Computed values

Calculations on Si on Zr's site in monoclinic ZrO2 (P21/c) (charge 0, C1 symmetry, local vibrational mode: the 3rd highest of 3) with RPBE at r²SCAN's lattice (remark: its lab check passed, but had no case like this; the structure may be metastable in r2SCAN; may lie within the host's longitudinal optical band) yield a harmonic wavenumber ν̃ of 799 cm⁻¹.

With ωB97M(2)//PBE0-D3(BJ), we obtain for the gas-phase reaction AlH2(EtCp) → AlH2(CH3) + cyclo[C(CH2)CHCHCHCH] (remark: not checked against measurements) an enthalpy of reaction at 298 K of 161.1 kJ/mol.

With vdW-DF2, we obtain for CoCp(CO)2 adsorbed on Mo(110), with half a layer of O in threefold hollows (2×1) (molecular adsorption, coverage 0.89 nm⁻²) a d_min(C_ads-Mo_surf) of 2.25 Å.

Calculations on H_i point defect near the interface of a-Al2O3 on a-In3GaZn2O8 (within amorphous Al2O3, 0.2 Å off interface 2, attached to 1 O in charge state q = +1, to 1 Ga in charge state q = -1) with HISS (remark: one site in one model; the H stays a proton, with its electrons on the stack's own atoms; the same calculation in HSE06 missed its lab check) yield a U_eff = E(q+1) + E(q−1) − 2E(q) at q = 0 of -2.43 eV.

Calculations on WCl5 adsorbed on a full inhibitor layer of acetic acid (bound by AcOH + NH2* → C2H3O2* + NH3; 4.3 per nm²), less one molecule per cell, on amorphous Si3N4 with 4.3 NH2 and 4.3 NH per 100 Å² of surface (1.16 nm² of surface per supercell) with transition-state theory on rev-vdW-DF2//r²SCAN+rVV10 (remark: not checked against measurements; one patch of a glass that a learned potential made; the slab has a lower form; with estimated vibrations) yield a molecular desorption activation energy from the local Arrhenius slope at 400 °C of 1.11 eV, a log10(k_des/s⁻¹) for molecular desorption at 250 °C of 7.4, a log10(k_des/s⁻¹) for molecular desorption at 400 °C of 9.8 and a log10(k_des/s⁻¹) for molecular desorption at 550 °C of 11.3.

With transition-state theory on rev-vdW-DF2//r²SCAN+rVV10, we obtain for MoF6 adsorbed on native oxide of Co metal (wurtzite CoO(0001) model, 5.7 bridging OH groups per nm²) (1.40 nm² periodic slab, gas held at 10 Pa) (remark: not checked against measurements; includes a rearrangement of the surface; this method nearly closes the oxide's gap) a log10 of the equilibrium fractional coverage by the intact molecule at 250 °C, ignoring reactions of 0.0.

With r²SCAN+rVV10, we obtain for acetic acid adsorbed on amorphous HfO2 with 6.7 OH per nm² (molecular adsorption, coverage 0.84 nm⁻²) (remark: one small patch, and a learned potential made the glass) a d_min(O_ads-Hf_surf) of 2.34 Å, a r_min(H···O), hydrogen bond O–H···O with adsorbate as H donor of 1.51 Å, a largest change in d(O–H) from the free to the adsorbed molecule of 0.067 Å, a largest change in d(C–O) from the free to the adsorbed molecule of -0.052 Å and a largest change in d(C–H) from the free to the adsorbed molecule of 0.006 Å.

Calculations on the first intermediate in the aqueous cleavage of the Si-O bond of SiF3-OSi(OH)2F (a cluster model of SiO2) by HF with H3O⁺ (3 further explicit waters, etchant at 1 mol/L, its parts already together, associative path; at this point: adduct) with ωB97M-V/SMD//B3LYP-D4 yield a Wiberg bond index of the Si–O bond to the leaving group of 0.66, a central Si atomic charge (IAO) of 2.07 e and an IAO partial charge of the leaving oxygen atom of -1.03 e.

Calculations on gaseous RhBr3 (name: rhodium tribromide) with PBE0-D3(BJ)//ωB97X-D3(BJ) (remark: not checked against measurements; a ground state's spin is unsure; the ion may have a lower form) yield an IE_ad of 9.19 eV.

Calculations on Si–C bond cleavage by aqueous NH2O⁻ in the low-k organosilicate cluster model SiF3-CH3 (with 3 extra explicit water molecules and 1 M etchant, via an associative route) with ωB97M-V/SMD//B3LYP-D4 (remark: this method missed its lab check) yield an activation free energy at 25 °C (largest rise from the reactants or any earlier minimum) of 123.8 kJ/mol, a log10 of the pseudo-first-order Eyring rate constant per bond in s⁻¹ at 25 °C and 1 mol/L etchant of -8.9 and a decimal logarithm of the second-order Eyring rate coefficient per bond in dm³ mol⁻¹ s⁻¹ at 25 °C and infinite dilution of 1.3.

Calculations on the gas-phase dissociative electron attachment e⁻ + HfCp2Cl → HfCp2⁻ + Cl with r²SCAN-D4//ωB97X-D3(BJ) (remark: not checked against measurements) yield a thermochemical onset at 0 K of 5.05 eV.

With r²SCAN+rVV10, we obtain for an N atom (in C8H25N4Ti, which has no bond to the surface; bonded to 2 C and Ti; one of 3 alike) of reacted Ti(NMe2)4 (turned into C8H25N4Ti (with H from the slab, with no bond to the surface)) on Ru(0001) slab with H adatoms in threefold fcc sites at full monolayer coverage (0.99 nm⁻² coverage) (remark: other products may be lower) a minimum bond distance r_min(N–C) of 1.44 Å, a d_max(N–C) of 1.45 Å, a N-Ti bond distance of 1.87 Å and a z − z(top heavy atom of the adsorbate-free surface) of 5.0 Å.

With CCSD(T)//ωB97X-D3(BJ), we obtain for the gas-phase dissociative electron attachment e⁻ + AlMe(vinyl) → Al(vinyl)⁻ + CH3 (remark: not checked against measurements) a thermochemical onset at 0 K of 1.67 eV.

Calculations on a gain peak (mostly the Si-H stretch of SiH3 bonded to Si) in the infrared difference spectrum (after less before, reacting groups only, field normal to the surface, 20 cm-1 line width) of the step SiH4(g) → SiH3* + H* (at two bonded surface atoms (bare Si and bare Si)) on Si(110) surface with all other sites capped by H (computational cell 1.3 nm² in area) with r²SCAN+rVV10 (remark: the product may have lower forms) yield a band position (harmonic approximation) of 2192 cm⁻¹.

Calculations on a vacant O site near the interface of orthorhombic-phase Hf0.5Zr0.5O2(100) on amorphous SiO2 (distance to interface 1 = 3.0 Å, in a-SiO2, Si coordination number 2) with HSE06 (remark: one site in one model; a metastable level; this method missed its lab check; includes rebonding) yield a vertical level above valence band of orthorhombic Hf0.5Zr0.5O2 (charge +1 to 0) of 5.51 eV, a relaxation energy after the vertical transition from charge +1 to 0 of 3.62 eV and a ΔQ between the relaxed geometries of charge states +1 and 0 of 10.8 amu^½ Å.

With transition-state theory with Eckart tunneling on PW6B95-D3(BJ)//ωB97X-D3(BJ), we obtain for the gas-phase ligand-exchange reaction SiH2I2 + AlCl3 → SiHClI2 + AlHCl2 (remark: not checked against measurements) a decadic logarithm of the reaction rate constant in cm³ per molecule per second at 100 °C in the high-pressure limit of -23.0, a decadic logarithm of the reaction rate constant in cm³ per molecule per second at 200 °C in the high-pressure limit of -21.4, a decadic logarithm of the reaction rate constant in cm³ per molecule per second at 300 °C in the high-pressure limit of -20.4 and a decadic logarithm of the reaction rate constant in cm³ per molecule per second at 400 °C in the high-pressure limit of -19.7.

Calculations on the gas-phase ion-pair formation e⁻ + Ti(NMe2) → Ti⁺ + NMe2⁻ + e⁻ with ωB97M-V//ωB97X-D3(BJ) (remark: not checked against measurements; unsure, as CCSD(T) disagrees; a ground state's spin is unsure) yield a thermochemical onset at 0 K of 8.82 eV.

With r²SCAN, we obtain for an O atom (bonded to 4 Zn; to 5 Zn without the defect; 3.97 Å from the defect) at interstitial H (charge -1; as a hydroxyl; nearest metals Zn at 2.3 Å, Zn at 2.3 Å, Zn at 2.6 Å, Zn at 2.7 Å and Zn at 2.9 Å) in amorphous indium zinc oxide with an atomic In:Zn ratio of 1:5 (remark: such values missed their lab check; a learned potential made the glass; it may ionize in a larger cell; metals trap two of the electrons, and in HSE06 such forms are almost never as stable as charge +1) a ¹⁷O quadrupolar coupling constant C_Q of 2.27 MHz and a quadrupolar asymmetry of 0.81.

Calculations on Al(acac)3 adsorbed on α-cristobalite SiO2(101) with 4.9 single silanols per nm² (coverage 0.61 per nm², intact) with RPBE-D3//r²SCAN+rVV10 (remark: the same calculation in r2SCAN+rVV10 missed its lab check) yield an adsorption energy, negative when adsorption is favourable of -1.27 eV.

With HSE06, we obtain for gadolinium and scandium co-doped monoclinic Hf0.5Zr0.5O2 (P21/c) on 3.12% and 3.12% of cation sites respectively, with 1.56% of O sites vacant for charge compensation (zero pressure, one Hf15Zr15GdScO63 SQS) a ⟨ε^S⟩, static relative permittivity of 18.0, a lowest principal static κ at fixed strain of 15.3, an ε2^S (static, ε1^S ≤ ε2^S ≤ ε3^S, principal values) of 18.6 and a maximum principal value of the clamped static dielectric tensor (constant strain) of 20.0.

Calculations on HN(CH3)2* decomposition to N(CH3)2* + H* over Mo/N-terminated β-Mo2N(001) with harmonic transition-state theory on rev-vdW-DF2 (remark: this method missed its lab check on barriers) yield a log10 of the forward rate constant in s⁻¹ at 200 °C of 4.8, a log10 of the forward rate constant in s⁻¹ at 300 °C of 6.3, a log10 of the forward rate constant in s⁻¹ at 400 °C of 7.3, a log10 of the reverse rate constant in s⁻¹ at 300 °C, per site at unit coverages of 4.1 and a log10 of the probability of reaction per surface impingement from the gas at 300 °C of 0.0.

With scalar-relativistic r²SCAN, we obtain for an isolated pair of neutral Na and Ge atoms (lowest electronic state found) a HOMO eigenvalue at an interatomic distance of 1.6 Å of -3.93 eV, a HOMO eigenvalue at an interatomic distance of 1.8 Å of -4.03 eV, a HOMO eigenvalue at an interatomic distance of 2 Å of -4.16 eV, a HOMO eigenvalue at an interatomic distance of 2.2 Å of -4.01 eV and a HOMO eigenvalue at an interatomic distance of 2.4 Å of -3.82 eV.

With r²SCAN on HSE06 geometries, we obtain for the Al_Ga-N_O complex in InGaZnO4 (P2/m) (Ga and Zn ordered in rows, charge +2, spin 1/2, on the O site with 2 Ga and 2 Zn at a mean 1.99 Å, about Cs symmetry, nucleus: In with 6 O at 2.13 to 2.23 Å, 3.02 Å from the atom with the most spin) (remark: the isotropic part lacks core polarization) a Fermi contact hyperfine parameter a of ¹¹⁵In of -31.9 MHz and an anisotropic ¹¹⁵In hyperfine interaction constant b (A∥ = a + 2b) of -0.83 MHz.

With rev-vdW-DF2, we obtain for the formation of CHCHC* and adsorbed atomic carbon from CCHCHC* on iridium (111) precovered with O at an areal density of 3.9 at./nm² (slab area 1.03 × 10⁻¹⁴ cm² per cell) (remark: this method missed its lab check on clean surfaces' barriers) an activation barrier relative to the adsorbed reactant of 1.72 eV, a reverse activation energy relative to the separately adsorbed products of 0.84 eV and a ΔETS relative to the clean surface (gas-phase reference for both) of 0.53 eV.

With PBEsol + Boltzmann transport with a constant mean free path, we obtain for NiSi2 (Fm-3m) (r2SCAN-optimized geometry) (remark: the same calculation in r2SCAN missed its lab check; the mean Hall coefficient's sign depends on the scattering that is assumed) an initial slope dρ_H/dB of the ordinary Hall resistivity at 295 K (negative if electron-like) of -0.661 ×10⁻¹⁰ m³/C.

Calculations on an O atom (bonded to 2 In and 1 Ga; 3.78 Å from the defect) at interstitial H (charge +1; as a hydroxyl; nearest metals Ga at 2.4 Å, In at 2.4 Å, Zn at 2.5 Å, Ga at 2.6 Å and Ga at 2.9 Å) in amorphous In-Ga-Zn-O (In:Ga:Zn = 2:3:1) with HSE06 on r²SCAN geometries (remark: such values missed their lab check; a learned potential made the glass; the sign means little, as η is near 1) yield a ¹⁷O quadrupolar coupling constant C_Q of 4.41 MHz.

Calculations on an ordered monolayer of the thiol C12H26S (R-SH → RS* + ½ H2, R = dodecyl) on bare Rh(111) (4.6 molecules per nm², 2 per cell) with BEEF-vdW on rev-vdW-DF2 geometries (remark: this kind of calculation missed its lab check; such changes were mostly too negative) yield a work function difference (coated minus uncoated) of -1.54 eV.

Calculations on the initial uptake of AlCl3 after the inhibitor (dimethylamino)trimethylsilane (100 Pa; a layer with a one-molecule gap in each cell wherever it stays) on clean W(110) vs. a-Si3N4, σ(NH2) = 4.3 nm⁻², σ(NH) = 4.3 nm⁻² (10 Pa precursor partial pressure) with transition-state theory on r²SCAN+rVV10 (no better than guessing on published processes) (remark: this method missed its lab check on sticking probabilities; first steps on ideal surfaces, not a film's selectivity; one patch of a glass that a learned potential made; the slab has a lower form; this approach missed its lab check on selectivity; uptake on Si3N4 may be too high; uptake on W(110) may be too high) yield a log10(R_W(110)/R_Si3N4) for uptake at 150 °C of 0.0, a log10(R_W(110)/R_Si3N4) for uptake at 250 °C of 0.0 and a log10(R_W(110)/R_Si3N4) for uptake at 350 °C of 0.0.

With PBEsol on HSE06 geometries, we obtain for the N_O-N_O complex in corundum (Al2O3) (charge -1, spin 1/2, about C1 symmetry, nucleus: Al with 5 O at 1.87 to 1.98 Å and 1 N at 1.88 Å, 1.88 Å from the atom with the most spin) (remark: the isotropic part lacks core polarization) an isotropic ²⁷Al HFCC of -13.9 MHz and a ²⁷Al dipolar hyperfine coupling b (A∥ = a_iso + 2b) of 1.38 MHz.

With ωB97X-D3(BJ), we obtain for the gas-phase transition state leading from Pt(CH3)2 and CH3CH2I to the oxidative-addition product Pt(C2H5)(CH3)2I (on the singlet potential energy surface) a magnitude of ν_imag of 68 cm⁻¹, a length of the extra platinum-hydrogen bond connecting the two reaction partners of 1.84 Å, a bond order (Mayer) of the additional Pt···H bonding interaction between the reactants of 0.24 and a Hirshfeld fragment charge (first reactant) of -0.03 e.

Calculations on a short-circuited MIM structure (insulator: wurtzite AlN(0001), electrodes: MoSi2(110)) (8 cation planes thick, tetragonal MoSi2 strained to fit the film, abrupt single-domain model) with HSE06 band edges on the r²SCAN+rVV10 line-up (remark: this method missed its lab check; an electrode reconstructed) yield an electron injection barrier at the electrode from which the polarization points away of 2.88 eV, an electron injection barrier at the electrode to which the polarization points of 2.81 eV, a hole Schottky barrier height with polarization pointing away from the interface of 2.78 eV and an EF − EV at the interface that the polarisation points towards of 2.86 eV.

With rev-vdW-DF2//r²SCAN+rVV10, we obtain for an inhibitor layer of pyridine (bound by pyridine → C5H4N* + H*) on amorphous MoO3 with 4.1 OH per nm² (a model of molybdenum's native oxide) (1.46 nm² cell) (remark: r2SCAN+rVV10 missed its lab check on layers' densities and losses; its electronic state is in doubt; not fully relaxed; one more molecule would fit; one patch of a glass that a learned potential made; sensitive to the site; some protons have moved; this layer may not form) a θ_sat, until sites run out or further molecules gain over 1.0 eV less than the first of 1.4 molecules per nm².